Computed values

DD-RSH-CAM with spin-orbit coupling run on LiGe2N3 (Cmc2_1, #36) finished: calculated difference between the lowest direct and fundamental band gaps (E_dir − E_g) in DD-RSH-CAM = 0.00 eV
DD-RSH-CAM with spin-orbit coupling run on Ba11Te3Se6F4 (R-3m) finished: calculated difference between the lowest direct and fundamental band gaps (E_dir − E_g) in DD-RSH-CAM = 0.52 eV
DD-RSH-CAM with spin-orbit coupling run on K2NiF4-type cesium tetrachlorocadmate finished: calculated difference between the lowest direct and fundamental band gaps (E_dir − E_g) in DD-RSH-CAM = 0.33 eV
DD-RSH-CAM with spin-orbit coupling run on CdI2-type magnesium bromide finished: calculated difference between the lowest direct and fundamental band gaps (E_dir − E_g) in DD-RSH-CAM = 0.00 eV
DD-RSH-CAM with spin-orbit coupling run on potassium tin tribromide (R-3, #148) finished: calculated difference between the lowest direct and fundamental band gaps (E_dir − E_g) in DD-RSH-CAM = 0.08 eV
DD-RSH-CAM run on rock-salt NaCl (Fm-3m) finished: calculated difference between the lowest direct and fundamental band gaps (E_dir − E_g) in DD-RSH-CAM = 0.00 eV
DD-RSH-CAM with spin-orbit coupling run on Cd2OF2 (P-3m1, #164) finished: calculated difference between the lowest direct and fundamental band gaps (E_dir − E_g) in DD-RSH-CAM = 0.02 eV
DD-RSH-CAM with spin-orbit coupling run on K2ZnO2 (Ibam, #72) finished: calculated difference between the lowest direct and fundamental band gaps (E_dir − E_g) in DD-RSH-CAM = 0.00 eV